Simulation summary

| Compound | System | Functional | Remark | ⁶⁹Ga A-tensor eigenvalue of least magnitude [MHz] | ⁶⁹Ga A-tensor eigenvalue of intermediate magnitude [MHz] | Gallium-69 hyperfine parameter along the principal axis of strongest coupling [MHz] |
|---|---|---|---|---|---|---|
| α-gallium nitride | scandium-iron pair (Sc_Ga–Fe_Ga), charge 0, spin 5/2, about C1 symmetry, nucleus: Ga with 4 N at 1.94 to 1.95 Å, 3.16 Å from the atom with the most spin, mean of 2 alike | hybrid DFT (HSE06) | the isotropic part lacks core polarization | 5.05 | 5.84 | 8.26 |